Computed values

## Y₄SiTe₄ in #87, element: Si, hole: whole
r2SCAN, with a whole hole results
cross-section σ at the first silicon K-edge NEXAFS peak with a full 1s hole: 0.182 Mb